α-cristobalite SiO$_2$(101) with 4.9 Q³ silanols/nm², C atom (in C16H41HfN4; bonded to 2 H, N and C; one of 8 alike) of reacted Hf(NEt2)4 (turned into C16H41HfN4 (with H from the slab, on O)), coverage 0.61 per nm²
functional: PBEsol ΔSCF on r2SCAN+rVV10 geometries
remark: not checked against measurements; other products may be lower
core-level C 1s binding-energy shift (relative to C bonded to 2 H, N and C in gaseous Hf(NEt2)4, a mean over 8 such atoms): -0.31 eV

amorphous Al2O3 with 7.2 F per nm², C atom (bonded to 2 H, C and Ga, and to Al of the surface) of intact adsorbed GaEt3, coverage 0.90 per nm²
functional: PBEsol ΔSCF on r2SCAN+rVV10 geometries
remark: not checked against measurements; one small patch, and a learned potential made the glass; the surface is metastable, as it has a lower form; a bond of the surface opens
C 1s core-level shift vs. C bonded to 2 H, C and Ga in gas-phase GaEt3: 1.09 eV

hydroxylated m-HfO$_2$(001) at a bridging OH coverage of 7.6 nm⁻², C atom (bonded to 2 C and N) of intact adsorbed aniline, coverage 0.95 per nm²
functional: r2SCAN ΔSCF on r2SCAN+rVV10 geometries
remark: not checked against measurements
C 1s core-level shift relative to C bonded to N and 2 C in gas-phase aniline: -0.23 eV
initial-state part of the C 1s shift (relative to C bonded to N and 2 C in gaseous aniline): 0.87 eV
final-state (screening) part of the C 1s shift (relative to C bonded to N and 2 C in gaseous aniline): -1.10 eV

amorphous Si$_3$N$_4$ slab terminated by NH$_2$ (4.3 nm⁻²) and NH (4.3 nm⁻²), C atom (in a molecule with no bond to the surface; bonded to N and 2 C) of intact adsorbed aniline, coverage 0.86 per nm²
functional: r2SCAN ΔSCF on r2SCAN+rVV10 geometries
remark: not checked against measurements; one small patch, and a learned potential made the glass; the surface is metastable, as it has a lower form
C 1s core-level shift relative to C bonded to N and 2 C in gas-phase aniline: -1.45 eV
initial-state part of the C 1s shift (relative to C bonded to N and 2 C in gaseous aniline): -0.40 eV
final-state (screening) part of the C 1s shift (relative to C bonded to N and 2 C in gaseous aniline): -1.05 eV